First-principles data

RPBE predicts that CaCu5-type YCu5 has an E_f of -0.19 eV atom⁻¹. GGA-PBE gives a sheet of HfMoSe2Te2 a calculated Eg of 0.00 eV. GGA-PBEsol predicts that a sheet of GeSb2Se2Te2 (uniaxial Δa/a0 = +1.5%, with a the shortest lattice vector) has a strain energy of 1.084 meV per atom and a σ2D (uniaxial, tensile positive) of 1.261 N/m. GFN1-xTB (tight binding) gives Al2PAs [R3m] (+3.6% biaxial strain in the (0001) plane, other dimensions held) a strain energy of 26.02 meV per atom and a mean in-plane stress σ∥ (positive = tensile) of 4.934 GPa.